DFT results

According to PBEsol on rescaled r2SCAN geometries, F trapped at a vacancy in Os (space group P6₃/mmc) (F next to 3 Os, including the vacancy's formation, F taken from F2 gas) (remark: not checked against measurements) has a heat of solution without zero-point correction of 3.26 eV and a solution energy with zero-point vibrational energy (ZPVE) evaluated at the r2SCAN level of 3.29 eV. According to DFT-r2SCAN, an O atom (bonded to 3 Ga; 3.42 Å from the defect) at an O vacancy (charge +2; the missing O was bonded to 3 Ga; nearest metals Ga at 1.9 Å, Ga at 2.2 Å, Ga at 2.9 Å, Ga at 3.0 Å and Ga at 3.2 Å) in amorphous Ga₂O₃ (remark: such values missed their lab check; a learned potential made the glass; includes a lasting rearrangement of the glass) has a NQCC C_Q for ¹⁷O of 6.06 MHz and an asymmetry parameter η of the electric field gradient tensor of 0.41.